Calculated properties

4H-carborundum, pair made of a vanadium substitutional on Si and H in an interstitial position, 4H polytype, charge +2, C3v symmetry
functional: PBEsol at r²SCAN's lattice
remark: further local modes may be missing
bond length H-C (at the defect): 1.104 Å

silicon-rich hydrogenated amorphous silicon nitride (SiN:H) with 13% H (modelled as Si52N56H16), reaction Si-H + HF → Si-F + H2 of one molecule with one Si-H bond, at one 1.49 Å bond picked for a low product, with the attacked Si bonded to 1 H and 3 N, and the leaving H to 1 Si
functional: r²SCAN+rVV10
remark: barely checked against measurements; the glass is a bond-switching model; probably about 0.2 eV too low, to judge by coupled cluster on molecules
transition-state energy (relative to the free gas and the empty glass): 1.01 eV
activation barrier (from the molecule's lowest state beside the bond): 1.25 eV

indium mononitride (InN), Zn substitutional on In (ZnIn), charge -1, no free-carrier scattering, 1e20 defects/cm³
functional: HSE06 (partly with r²SCAN force constants) + T-matrix and Boltzmann transport
remark: the same calculation in r2SCAN missed its lab check on dopants that give free carriers; the defect's scattering is probably a little low
mean phonon-defect scattering rate (0.5 THz): 0.0052 ns⁻¹
mean phonon-defect scattering rate (1 THz): 0.088 ns⁻¹
mean phonon-defect scattering rate (1.5 THz): 0.47 ns⁻¹
mean phonon-defect scattering rate (2 THz): 1.6 ns⁻¹
mean phonon-defect scattering rate (3 THz): 23 ns⁻¹
mean phonon-defect scattering rate (4 THz): 24 ns⁻¹

initially clean Ge(100)-p(2×2) with buckled dimers after adsorption of 12.5 H atoms per nm², removal of one surface atom as GeH3(g), 1.28 nm² cell
functional: HSE06//r²SCAN+rVV10
remark: not checked against measurements; a rebuilt layer, which a real surface needn't reach; an upper bound
removal energy (at the easiest site found, with any ligands taken from the surface): 2.57 eV

elemental silicon (Si), C in an interstitial position (C_i), charge +1, spin 1/2, about C2v symmetry, nucleus: Si with 1 C at 1.77 Å and 2 Si at 2.29 Å, 1.77 Å from the atom with the most spin
functional: hybrid DFT (HSE06)
remark: the isotropic part lacks core polarization
principal ²⁹Si hyperfine value (smallest in size): 40.1 MHz
principal ²⁹Si hyperfine value (middle in size): 40.3 MHz
principal ²⁹Si hyperfine value (largest in size): 40.8 MHz

gaseous InMe2(hfac), hfac: hexafluoroacetylacetonato
functional: PBE0-D3(BJ)
dipole moment: 2.37 D
HOMO energy: -7.58 eV
calculated HOMO-LUMO gap: 4.89 eV
zero-point energy: 362.8 kJ/mol
standard entropy at 298 K: 598 J/(mol K)
harmonic wavenumber of the strongest infrared band: 1718 cm-1

antipolar orthorhombic (Pbca) Hf0.5Zr0.5O2 with Ce on 6.25% of the cation sites, stress-free, one quasi-random Hf15Zr15Ce2O64 cell
functional: HSE06 on r²SCAN+rVV10 geometries
remark: not checked against measurements
highest filled level relative to the polar Pca21 phase's (aligned at the anions): -0.11 eV
lowest empty level relative to the polar Pca21 phase's (aligned at the anions): 0.02 eV

bare W(110) vs. a-HfO2 (6.7 OH/nm²), initial uptake of tetrakis(dimethylamido)hafnium after the inhibitor acetylacetone (enol) (100 Pa; a full layer wherever it stays), precursor at 10 Pa
functional: transition-state theory on optB88-vdW//r²SCAN+rVV10 (no better than guessing on published processes)
remark: r2SCAN+rVV10 missed its lab check on sticking probabilities; first steps on ideal surfaces, not a film's selectivity; one patch of a glass that a learned potential made; the limits are for a further step that takes 1 s or no time; this approach missed its lab check on selectivity; uptake on HfO2 may be too low; uptake on W(110) may be too high
lower limit of log10 of the uptake rate on W(110) over that on HfO2 (150 °C): -8.2
lower limit of log10 of the uptake rate on W(110) over that on HfO2 (250 °C): -6.7
lower limit of log10 of the uptake rate on W(110) over that on HfO2 (350 °C): -5.7
upper limit of log10 of the uptake rate on W(110) over that on HfO2 (150 °C): -2.1
upper limit of log10 of the uptake rate on W(110) over that on HfO2 (250 °C): 0.9
upper limit of log10 of the uptake rate on W(110) over that on HfO2 (350 °C): 1.5

otherwise bare Si(001)-(2×1), reaction H* + H* → H2(g) (recombinative desorption) at the two atoms of one dimer (Si-H and Ge-H), 2.36 nm² cell
functional: RPBE//r²SCAN+rVV10
remark: not checked against measurements; other bonds change too; the surface rearranged as it relaxed
reaction energy (to the separated products): 1.17 eV
reaction energy (to the adsorbed products, before desorption): 1.19 eV
desorption energy of the gaseous product: -0.02 eV

hydroxylated monoclinic ZrO2(-111), with 4.5 bridging OH per nm², Zr atom (in C5H6OZr; bonded to O and 5 C, and to 3 O of the surface) of the adsorbed product of the step (O)2Zr(C5H5)(NMe2)* + H2O → (O)2Zr(C5H5)(OH)* + HNMe2 (earlier: ZrCp(NMe2)3 binds at O-H and loses NMe2 as HNMe2, then the grafted group loses NMe2 as HNMe2 to another O-H), coverage 0.75 per nm²
functional: r²SCAN ΔSCF on r²SCAN+rVV10 geometries
remark: its lab check passed, but had no case like this; the product may have lower forms; less sure for a transition metal in a compound
core-level Zr 3d5/2 binding-energy shift (relative to the substrate's own line): -0.25 eV
initial-state part of the Zr 3d5/2 shift (relative to the substrate's own line): -0.27 eV
final-state (screening) part of the Zr 3d5/2 shift (relative to the substrate's own line): 0.02 eV

an isolated pair of neutral V and Au atoms, lowest electronic state found, head-on collision, by centre-of-mass energy
functional: scalar-relativistic PBE0
remark: not checked against measurements
distance of closest approach (at 1000 eV): 0.644 Å
distance of closest approach (at 3000 eV): 0.4612 Å

N at the Cu(111)/Ru(0001) coincidence interface, one solute atom per 0.72 nm², matched at 13:12 surface cells, rotated by 16.1°, Ru strained by -2.7% and -2.7%
functional: DFT (PBEsol)
remark: not checked against measurements; an idealized interface, with no sites tried inside the Ru
segregation energy from an interstitial site in bulk Cu (negative if bound) (most stable site): -1.77 eV

wurtzite GaN with Zn on 16.7% of the cation sites and Zr on 16.7% of the cation sites, (0001) film at 0% biaxial strain, one quasi-random Ga32Zn8Zr8N48 cell, single domain
functional: DFT (LDA)
remark: not checked against measurements
elastic constant C11: 295 GPa
elastic constant C12: 141 GPa
elastic constant C13: 121 GPa
elastic constant C33: 269 GPa
elastic constant C44: 74 GPa

calcium difluoride (CaF2) (Fm-3m, no. 225), missing Ca atom (VCa), charge -2, atom: Ca with 8 F at 2.25 to 2.40 Å, 3.8 Å from the defect
functional: DFT (r2SCAN)
Bader charge of Ca (ground state): 1.69 e
change in the Bader charge of Ca (from the perfect crystal): 0.00 e

heavily carbon-doped InAs (F-43m, 1.1×10²¹ dopant atoms/cm³ on 6.25% of the arsenic sites), periodic array of neutral dopants, at the undoped r2SCAN+rVV10 lattice, no spin-orbit coupling
functional: HSE06 on r²SCAN geometries
remark: not checked against measurements
Fermi level below the valence band edge (undoped host with as many holes in jellium): 0.299 eV

zinc monoxide (ZnO), missing O atom (VO), charge +1, spin 1/2, about C3v symmetry, nucleus: Zn with 4 O at 1.96 to 2.00 Å, 3.17 Å from the atom with the most spin, mean of 6 alike
functional: hybrid DFT (HSE06)
remark: this charge is never the stable one; the isotropic part lacks core polarization
isotropic ⁶⁷Zn hyperfine coupling a: 2.49 MHz
axial ⁶⁷Zn hyperfine coupling b (A∥ = a + 2b): 0.24 MHz

gas-phase reaction [Cu(NMe2)]2 → 2 Cu(NMe2)
functional: a collision-limit estimate on ωB97M(2)//PBE0-D3(BJ)
remark: not checked against measurements
log10 of an upper bound on the high-pressure rate constant in s⁻¹ (200 °C): -10.1
log10 of an upper bound on the high-pressure rate constant in s⁻¹ (300 °C): -4.9
log10 of an upper bound on the high-pressure rate constant in s⁻¹ (400 °C): -1.3

bcc Mo(110) / 7 atomic planes of Ta-terminated WC-type TaN(0001) / bcc Mo(110) junction, listed from the bottom up, matched at 15:14:15 surface cells, strained by up to 0.9%, close-packed rows parallel
functional: DFT (r2SCAN)
remark: an idealized interface
net Bader charge per area of the lower Mo: -2.0 e/nm²
net Bader charge per area of the TaN: 3.9 e/nm²
net Bader charge per area of the upper Mo: -2.0 e/nm²

dissociation of adsorbed Al(CH3CH(CH2)CH3)F2 into adsorbed Al(CH3CH(CH2)CH3)F and F on Al/Co-terminated CoAl(110)
functional: rev-vdW-DF2
remark: this method missed its lab check
activation barrier from the adsorbed reactant: 0.69 eV
energy of the transition state relative to the gas-phase reactant: -1.22 eV

α-In2Se3 bilayer whose upper layer (4-fold side up) shifts laterally from BaCcB to CbAaC over an AbBcA lower layer (4-fold side down), under a vertical pressure of 0.5 GPa, sites lettered from the bottom, anions in capitals
functional: rev-vdW-DF2
remark: not checked against measurements
2D elastic constant C11 of one layer: 66.2 N/m
2D elastic constant C12 of one layer: 25.6 N/m

fluorine-doped silicate glass (SiOF) with 7 at% F (Si36F8O68 supercell), reaction Si-O + HCl → Si-Cl + H-O of one molecule with one Si-O bond, lowest found in a search over such bonds
functional: PBE0-D3(BJ) on r²SCAN+rVV10 geometries
remark: the same calculation in r2SCAN+rVV10 missed its lab check on reaction energies; the glass is a bond-switching model
reaction energy (from the free gas and the empty glass, negative if favourable): -0.22 eV

amorphous Si3N4, surface groups: 4.3 NH2/nm² + 4.3 NH/nm², reaction N-H* + Hf(MeCp)2Me2 → N-Hf(MeCp)2Me* + CH4 (Hf(MeCp)2Me2 = dimethylbis(methylcyclopentadienyl)hafnium) at a full inhibitor layer of acetic acid (bound by AcOH + NH2* → C2H3O2* + NH3; 4.3 per nm²), less one molecule per cell,, 1.16 nm² cell
functional: optB88-vdW//r²SCAN+rVV10
remark: not checked against measurements; its edge-sharing tetrahedra may be unusually reactive; one patch of a glass that a learned potential made; the slab has a lower form
transition-state energy (relative to the separated reactants): 0.67 eV
shift of the transition-state energy by the inhibitor (inhibited less uninhibited surface, each at its best site): 0.66 eV
reaction energy (from the separated reactants to the adsorbed products): -1.08 eV
reaction energy (from the separated reactants to the separated products): -0.80 eV

indium gallium zinc oxide (InGaZnO4) (P2/m, no. 10), pair made of a Sn substitutional on Ga and a missing Zn atom (SnGa–VZn), Ga and Zn ordered in rows, charge -1, atom: Sn with 5 O at 1.96 to 2.05 Å, part of the defect
functional: r²SCAN ΔSCF
remark: such values missed their lab check, which had only other elements
core-level Sn 3d binding-energy shift (relative to Sn on Ga's site at charge +1): -0.92 eV
initial-state part of the Sn 3d shift (relative to Sn on Ga's site at charge +1): -0.94 eV
final-state (screening) part of the Sn 3d shift (relative to Sn on Ga's site at charge +1): 0.02 eV

gaseous SiH2(NH2Me)
functional: PBE0-D3(BJ)
Si-H distance (centre to ligand): 1.530 Å
Si-N distance (centre to ligand): 2.013 Å
intrinsic atomic orbital charge on the central Si: -0.02 e
Bader charge on the central Si: 1.36 e

clean Si0.75Ge0.25(001)-(2×1), coherently strained to the Si lattice constant (−1.0%), reaction PH3(g) → PH2* + H* (dissociative adsorption) at the two atoms of one dimer (bare Ge and bare Ge), 2.36 nm² cell
functional: rev-vdW-DF2//r²SCAN+rVV10
remark: not checked against measurements; one random arrangement of the alloy
reaction energy (from the separated reactants to the product): -1.28 eV

reaction MoH2(cyclo[CCHCHCHCH])(Cp)* → MoH2(Cp)* + cyclo[CCHCHCHCH]* on Mo(111)
functional: optB88-vdW//rev-vdW-DF2
remark: this method puts whole depositions too far uphill
reaction energy (each species adsorbed separately): -0.21 eV

gas-phase reaction PH2Et → PH3 + C2H4
functional: transition-state theory on CCSD(T)//PBE0-D3(BJ)
remark: not checked against measurements
log10 of the high-pressure rate constant in s⁻¹ (200 °C): -18.9
log10 of the high-pressure rate constant in s⁻¹ (300 °C): -13.2
log10 of the high-pressure rate constant in s⁻¹ (400 °C): -9.2

non-crystalline In-Ga oxide of metal composition In:Ga = 1:1, Ga atom (with a share of the trapped electrons; neighbours O at 1.88, 1.88 and 1.94 Å; nearest metal Ga at 2.58 Å; 1.59 Å from the defect) at an O vacancy (charge 0; the missing O was bonded to 1 In and 2 Ga; nearest metals Ga at 1.5 Å, Ga at 1.6 Å, In at 2.3 Å, In at 3.5 Å and Ga at 3.6 Å)
functional: LAK on r²SCAN geometries
remark: such values missed their lab check; a learned potential made the glass; includes a lasting rearrangement of the glass
quadrupole coupling C_Q of ⁷¹Ga: 22.8 MHz
field-gradient asymmetry η: 0.45

isolated neutral H–Fe atom pair, lowest electronic state found, spin-unrestricted
functional: scalar-relativistic r²SCAN
expectation value of S² (0.05 Å apart): 3.75
expectation value of S² (0.07 Å apart): 3.75
expectation value of S² (0.1 Å apart): 3.75
expectation value of S² (0.125 Å apart): 3.75
expectation value of S² (0.15 Å apart): 3.75
expectation value of S² (0.2 Å apart): 3.75

aqueous oxidation of the Si-H bond of Si(SiH3)3-H (a cluster model of silicon) by H2O2 with F⁻, 3 further explicit waters, etchant at 1 mol/L, its parts already together, an alternative to the lowest path found, multistep oxidation
functional: ωB97M-V/SMD//B3LYP-D4
remark: this method missed its lab check
Gibbs energy barrier at 25 °C (largest rise from the reactants or any minimum reached first): 135.2 kJ/mol

amorphous mixed oxide of indium, gallium and zinc in the atomic proportions 10:1:1, In atom (bonded to 5 O; 3.43 Å from the defect) at interstitial H (charge +1; as a hydroxyl; nearest metals In at 2.5 Å, In at 2.6 Å, In at 2.7 Å, In at 2.9 Å and In at 3.1 Å)
functional: DFT (r2SCAN)
remark: not checked against measurements; a learned potential made the glass; includes a lasting rearrangement of the glass; without the cell's charged background, about 0.2 eV higher per unit of positive charge; with the core hole its sign may differ
initial-state In 1s binding-energy shift (relative to its element's mean in the defect-free film): 0.09 eV
initial-state In 1s binding-energy shift (relative to the same atom without the defect): 0.07 eV

Zr3Cu4Si4 (Immm, no. 71), r2SCAN structure, axes a < b < c
functional: r²SCAN + spin-orbit coupling + Boltzmann transport with a constant mean free path
remark: the same calculation in r2SCAN missed its lab check
ordinary weak-field Hall coefficient at 295 K (negative if electron-like) (field along a): -1.47 ×10⁻¹⁰ m³/C
ordinary weak-field Hall coefficient at 295 K (negative if electron-like) (field along b): 3.35 ×10⁻¹⁰ m³/C
ordinary weak-field Hall coefficient at 295 K (negative if electron-like) (field along c): 6.15 ×10⁻¹⁰ m³/C
ordinary weak-field Hall coefficient at 295 K (negative if electron-like) (averaged over directions): 2.68 ×10⁻¹⁰ m³/C